Crystal & System & Functional & Remark & Result \\
\hline
rupture of the silicon–carbon bond of the low-k organosilicate model compound Si(OH)F$_{2}$-CH$_{3}$ by the OH⁻ anion in an aqueous medium & 3 further explicit waters, etchant at 1 mol/L, associative path & ωB97M-V/SMD//B3LYP-D4 & this method missed its lab check & electronic energy of the reactant complex relative to the isolated reactants -91.9 kJ mol⁻¹; TS1 electronic energy relative to infinitely separated reactants (Si-O bond forming, 2 H transfers) -36.4 kJ mol⁻¹; electronic energy of the adduct intermediate relative to the separated reactants -107.0 kJ mol⁻¹; relative electronic energy of TS2 (Si–C scission with 2 H transfers, separated reactants = 0) 55.0 kJ mol⁻¹; electronic energy of the product complex relative to the isolated reactants -205.7 kJ mol⁻¹ \\
silicon nitride wet-etch step in which water, aided by H$_{3}$PO$_{4}$, cleaves the Si-N bond of the model cluster Si(NHSiH$_{3}$)(NH$_{2}$)$_{2}$-NHSiH$_{3}$ in aqueous solution & 3 further explicit waters, etchant at 1 mol/L, associative path & ωB97M-V/SMD//B3LYP-D4 & this method missed its lab check & electronic energy of the reactant complex relative to the isolated reactants -78.7 kJ mol⁻¹; electronic energy of the first transition state (Si-O bond formation) relative to the separated reactants -57.8 kJ mol⁻¹; electronic energy of adduct IM1 with respect to the separated reactants -83.2 kJ mol⁻¹; relative electronic energy of TS2 (H transfer, separated reactants as zero) -67.3 kJ mol⁻¹; relative electronic energy of the second intermediate (adduct, separated reactants set to zero) -75.8 kJ mol⁻¹; E(TS3) − E(separated reactants) for the step with 2 H transfers -70.9 kJ mol⁻¹ \\
Nb–N bond-breaking reaction of NbO(OH)2-NHNbO(OH)2 (a cluster representing an oxidized niobium nitride surface) with F⁻ in water & 3 added explicit waters, c(etchant) = 1 mol/L, via initial addition of the new group to the metal & ωB97M-V/SMD//B3LYP-D4 & this method missed its lab check; includes the metal's uptake of water; the metal may hold too few waters; forms with a further bridge, which can be much lower, were left out & electronic energy of the reactant complex relative to the isolated reactants -147.7 kJ mol⁻¹; electronic energy of the first transition state (Nb-F bond formation) relative to the separated reactants -147.2 kJ mol⁻¹; INT electronic energy vs. separated reactants (non-water ligand added to metal, target bond unbroken) -191.0 kJ mol⁻¹; electronic energy of the product complex relative to the isolated reactants -221.3 kJ mol⁻¹ \\
acid hydrolysis of the Sn–O bond in the SnO$_{2}$ cluster model Sn(OH)$_{3}$-OSn(OH)$_{3}$ by aqueous H$_{3}$O⁺ & 4 further explicit waters, etchant at 1 mol/L, hydrolysis & ωB97M-V/SMD//B3LYP-D4 & this method missed its lab check; includes the metal's uptake of water; the metal may hold too few waters; forms with a further bridge, which can be much lower, were left out & electronic energy of the reactant complex relative to the isolated reactants -168.5 kJ mol⁻¹; electronic activation energy ΔE‡ for breaking the Sn–O bond, referenced to infinitely separated reactants -128.0 kJ mol⁻¹; electronic energy of the product complex relative to the isolated reactants -153.6 kJ mol⁻¹ \\
acid hydrolysis of the Si–N bond in the SiBN cluster model Si(OH)$_{3}$-NHBH$_{2}$ by aqueous H$_{3}$O⁺ & 3 further explicit waters, etchant at 1 mol/L, associative path & ωB97M-V/SMD//B3LYP-D4 & this method missed its lab check; probably too high, as the hydronium must stay beside the bond & electronic energy of the reactant complex relative to the isolated reactants -39.0 kJ mol⁻¹; electronic energy of the first transition state (Si-O bond formation) relative to the separated reactants 30.0 kJ mol⁻¹; electronic energy of the adduct intermediate relative to the separated reactants 3.4 kJ mol⁻¹; relative electronic energy of TS2 (Si–N scission with 2 H transfers, separated reactants = 0) 7.4 kJ mol⁻¹; electronic energy of the product complex relative to the isolated reactants -66.8 kJ mol⁻¹ \\
hydrolysis of Si(NHSiH$_{3}$)$_{2}$(OH)-OSiH$_{3}$ (a SiON cluster model) at the Si-O bond by liquid water & 3 further explicit waters, in pure water, associative path & ωB97M-V/SMD//B3LYP-D4 & this method missed its lab check & electronic energy of the reactant complex relative to the isolated reactants -33.7 kJ mol⁻¹; TS1 electronic energy relative to infinitely separated reactants (Si-O bond forming, 2 H transfers) 17.2 kJ mol⁻¹; electronic energy of the adduct intermediate relative to the separated reactants 12.0 kJ mol⁻¹; E$_{elec}$(TS2, Si–O breaking and H transfer) − E$_{elec}$(separated reactants) 25.5 kJ mol⁻¹; electronic energy of the product complex relative to the isolated reactants -24.1 kJ mol⁻¹ \\
aqueous oxidation of the Si-Si bond of SiH2-SiH2 in the ring SiH2(SiH2)3 (a cluster model of amorphous silicon) by HO2⁻ & 3 further explicit waters, etchant at 1 mol/L, multistep oxidation & ωB97M-V/SMD//B3LYP-D4 & this method missed its lab check & electronic energy of the reactant complex relative to the isolated reactants -39.0 kJ mol⁻¹; electronic energy of the first transition state (Si-O bond formation) relative to the separated reactants -36.3 kJ mol⁻¹; electronic energy of the first intermediate relative to the separated reactants (with the bond whole) -51.7 kJ/mol; relative electronic energy of TS2 (Si–Si scission, separated reactants = 0) -43.5 kJ mol⁻¹; electronic energy of the second intermediate relative to the separated reactants (with the bond broken and nothing in its place) -69.8 kJ/mol; electronic energy of the third transition state relative to the separated reactants (Si-O forms and O-O breaks) -19.6 kJ/mol \\
the aqueous oxidation of the Si-Si bond of Si(OSiH3)(SiH3)2-SiH3 (a cluster model of silicon under its native oxide) by HO2⁻ & 3 further explicit waters, etchant at 1 mol/L, multistep oxidation & ωB97M-V/SMD//B3LYP-D4 & this method missed its lab check & electronic energy of the reactant complex relative to the isolated reactants -27.5 kJ mol⁻¹; electronic energy of the first transition state (Si-O bond formation) relative to the separated reactants -40.7 kJ mol⁻¹; electronic energy of the first intermediate relative to the separated reactants (with the bond whole) -54.7 kJ/mol; electronic energy of the second transition state relative to the separated reactants (Si-O forms and Si-O breaks) -45.1 kJ/mol; relative electronic energy of the second intermediate (adduct, separated reactants set to zero) -70.4 kJ mol⁻¹; electronic energy of the third transition state relative to the separated reactants (Si-O forms, Si-Si breaks and O-O breaks) -49.1 kJ/mol \\
splitting of the Si–Si bond of the SiGe model cluster Si(GeH$_{3}$)$_{2}$(OH)-SiH$_{3}$ on reaction with the F⁻ anion under aqueous conditions & 3 further explicit waters, etchant at 1 mol/L, associative path & ωB97M-V/SMD//B3LYP-D4 & this method missed its lab check & electronic energy of the reactant complex relative to the isolated reactants -49.5 kJ mol⁻¹; electronic energy of the first transition state (Si-F bond formation) relative to the separated reactants -35.1 kJ mol⁻¹; electronic energy of adduct IM1 with respect to the separated reactants -43.8 kJ mol⁻¹; relative electronic energy of TS2 (Si–Si scission, separated reactants = 0) 6.4 kJ mol⁻¹; E$_{elec}$ rel. to isolated reactants (2nd intermediate, bond broken, new group on centre) -7.2 kJ mol⁻¹; third-step (H transfer) transition-state electronic energy relative to the reactants at infinite separation 0.6 kJ mol⁻¹ \\
aqueous-phase rupture of the Zr–N linkage in Zr(OH)$_{3}$-NHZr(OH)$_{3}$, a molecular model of surface-oxidised zirconium nitride, by HF together with H$_{3}$O⁺ & 3 further explicit waters, etchant at 1 mol/L, its parts already together, a path on which the metal first binds the new group & ωB97M-V/SMD//B3LYP-D4 & this method missed its lab check; includes the metal's uptake of water; the metal may hold too few waters; forms with a further bridge, which can be much lower, were left out & electronic energy of the reactant complex relative to the isolated reactants -256.8 kJ mol⁻¹; electronic energy of the first transition state (Zr-F bond formation) relative to the separated reactants -252.3 kJ mol⁻¹; INT electronic energy vs. separated reactants (non-water ligand added to metal, target bond unbroken) -308.0 kJ mol⁻¹; electronic energy of the product complex relative to the isolated reactants -362.2 kJ mol⁻¹ \\
the aqueous oxidation of the Si-Ge bond of Si(GeH3)(OH)2-GeH3 (a cluster model of SiGe) by H2O2 with H3O⁺ & 3 further explicit waters, etchant at 1 mol/L, its parts already together, multistep oxidation & ωB97M-V/SMD//B3LYP-D4 & this method missed its lab check & electronic energy of the reactant complex relative to the isolated reactants -53.2 kJ mol⁻¹; TS1 electronic energy relative to infinitely separated reactants (Si-O bond forming, 2 H transfers) -0.6 kJ mol⁻¹; electronic energy of the adduct intermediate relative to the separated reactants -12.9 kJ mol⁻¹; electronic energy of the second transition state relative to the separated reactants (Ge-O forms, Si-Ge breaks, O-O breaks and H transfer) 24.3 kJ/mol; electronic energy of the product complex relative to the isolated reactants -531.2 kJ mol⁻¹ \\
HF$_{2}$⁻ attack on SiH$_{2}$(OH)–OSiH$_{3}$ (molecular model of HSQ) in water with cleavage of the Si–O bond & 3 further explicit waters, etchant at 1 mol/L, associative path & ωB97M-V/SMD//B3LYP-D4 & this method missed its lab check & electronic energy of the reactant complex relative to the isolated reactants -39.7 kJ mol⁻¹; electronic energy of the first transition state (Si-F bond formation) relative to the separated reactants -21.1 kJ mol⁻¹; electronic energy of the adduct intermediate relative to the separated reactants -35.9 kJ mol⁻¹; electronic energy of the product complex relative to the isolated reactants -67.2 kJ mol⁻¹ \\